At the DD-r2SCANH level, SnGeO4 (space group #47) (+1.5% uniaxial strain along [100]) shows a theoretical E_gap of 3.8 eV.